Computed values

NaS in P-62m, 6 GPa by r2SCAN meta-GGA => relative enthalpy ΔH vs. the P63/mmc polymorph 16.27 meV per atom
PbSe, 2D form, biaxial strain ε∥ = +4.8% by DFT (PBE) => electron affinity 3.4 eV
RuMoWTiO8 in Pm by AM05 => computed E_gap 0.0 eV
Mo2S3Se in P21/m, +1.2% biaxial strain in the (001) plane by rev-vdW-DF2 => E(ε) − E(0) 3.892 meV per atom, average of the two in-plane principal stresses (tension taken as positive) 2.939 GPa
2H-AgGaO2 in P63/mmc by PBE0+D4 => computed direct gap Eg,dir 4.462 eV; vs lab value: AgGaO2 (β, cristobalite structure, Pna21): band gap 2.18 eV
SnO2 in P42/nmc by DFT (PBE) => ρ 7.059 g cm⁻³, unit-cell parameter a 3.585 Å, unit-cell parameter c 5.518 Å; vs lab value: SnO2 (cassiterite, P42/mnm): density 6.99 g/cm³ (gem-quality mineral)
WCrO6, sheet by SCAN (remark: doubtful) => ionization potential 9.4 eV
MoO3-II in P21/m, +1% uniaxial strain along [010], other dimensions held by rev-vdW-DF2 => E(ε) − E(0) 0.831 meV per atom, tension-positive uniaxial stress 2.576 GPa
Ba2ZrTiO6 in Pmm2, -3% biaxial strain in the (001) plane, other dimensions held by DFT (PBEsol) => average of the two in-plane principal stresses (tension taken as positive) -14.31 GPa
Fe2Pb in P63/mmc by DFT (PBE) => density of states N(E) averaged over approximately EF ± 0.2 eV 0.932 states/eV per atom, spin polarization ratio near the Fermi energy -62.77 %, largest atomic spin magnetic moment 2.624 Bohr magnetons
Pb5C3Ge2 in R3m by TPSS (remark: doubtful: it includes the strain energy of another functional's geometry) => heat of formation 1.1 eV per atom
RhNi2AgAl4 in P4/mmm by DFT-LDA => heat of formation -0.6 eV per atom